First-principles data

compound	system	method	remark	⁷¹Ga quadrupole coupling C_Q (eQV_zz/h) [MHz]	EFG tensor asymmetry
amorphous InGaZnO4	Ga atom (neighbours O at 1.81, 1.83, 1.86 and 1.90 Å; nearest metal Zn at 2.93 Å; 3.64 Å from the defect) at interstitial H (charge +1; as a hydroxyl; nearest metals In at 2.6 Å, In at 2.7 Å, Ga at 3.0 Å, Ga at 3.0 Å and Zn at 3.4 Å)	LAK on r²SCAN geometries	such values missed their lab check; a learned potential made the glass; the sign means little, as η is near 1	13.9	0.94